Calculated properties

With r2SCAN+rVV10, we obtain for a neutral Vac_Ag center in monoclinic GaZnAgS₃ (No. 8) a total magnetic moment change ΔM upon vacancy formation of 0.00 μB.
Calculations on a neutral Vac_C center in rhombohedral Nb₃C₂ (No. 166) with DFT (r2SCAN) yield a total magnetic moment change ΔM upon vacancy formation of 0.00 μB.
With DFT (r2SCAN), we obtain for a neutral Vac_N center in tetragonal Zr₄ScN₅ (No. 87) a total magnetic moment change ΔM upon vacancy formation of 0.00 μB.
Calculations on a neutral Cu vacancy in chalcopyrite CuAlSe2 (I-42d) with DFT (r2SCAN) yield a total magnetic moment change ΔM upon vacancy formation of 0.00 μB.
Calculations on a neutral Vac_Ge center in monoclinic MgAg₂GeO₄ (No. 7) with DFT (r2SCAN) yield a total magnetic moment change ΔM upon vacancy formation of 0.00 μB.
Calculations on a neutral Va_Ag center in orthorhombic VAgRb₂Se₄ (No. 70) with r2SCAN+rVV10 yield a total magnetic moment change ΔM upon vacancy formation of 0.00 μB.
Calculations on a neutral Vac_Se center in monoclinic Nb₂Te₂Se (No. 12) with DFT (r2SCAN) yield a total magnetic moment change ΔM upon vacancy formation of 0.74 μB.
Calculations on a neutral Vac_O center in monoclinic NiMgGe₂O₆ (No. 15) with r2SCAN+U yield a total magnetic moment change ΔM upon vacancy formation of 0.00 μB.
Calculations on a neutral Vac_Al center in AlZr₃C₂ MAX phase with DFT (r2SCAN) yield a total magnetic moment change ΔM upon vacancy formation of 0.00 μB.
Calculations on a neutral Vac_Se center in trigonal Ga₃InSe₄ (No. 156) with r2SCAN+rVV10 yield a total magnetic moment change ΔM upon vacancy formation of 0.00 μB.
Calculations on a neutral O vacancy in MgCr2O4 (Fd-3m) with r2SCAN+U yield a total magnetic moment change ΔM upon vacancy formation of 0.00 μB.
Calculations on a neutral Vac_Pb center in tetragonal PbSrSe₂ (No. 123) with r2SCAN+rVV10 yield a total magnetic moment change ΔM upon vacancy formation of 0.00 μB.